Cd6Te5Se in P31m, no. 157; HSE06; highest zone-center phonon frequency of the computed cell: 169.8 cm-1
Rb2TlCO3F in P21/m, no. 11; HSE06; highest zone-center phonon frequency of the computed cell: 1499 cm-1
ordered Ba0.4Sr0.4Ca0.2O in Cm, no. 8; PBEsol; highest zone-center phonon frequency of the computed cell: 357.5 cm-1
ordered Cs1.5K0.5AuBi in Pm, no. 6; r2SCAN; highest zone-center phonon frequency of the computed cell: 147.1 cm-1; E_mix (ref. Cs2AuBi and K2AuBi, both Cmcm): 5.921 meV/atom